Computed values

Crystal	Symmetry	Functional	Remark	Result
WMoS4	P-6m2	r2SCAN+rVV10 and r2SCAN	signs depend on the cell's orientation	piezoelectric modulus e$_{22}$ 0.09 C m⁻²
BaAu$_{2}$SnSe$_{3}$S	P1	r2SCAN+rVV10 and r2SCAN	signs depend on the cell's orientation	piezoelectric modulus e$_{31}$ -0.01 C m⁻²; piezoelectric modulus e$_{32}$ -0.02 C m⁻²; piezoelectric modulus e$_{33}$ 0.05 C m⁻²; piezoelectric modulus e$_{34}$ -0.03 C m⁻²; piezoelectric modulus e$_{35}$ -0.05 C m⁻²; piezoelectric modulus e$_{36}$ 0.01 C m⁻²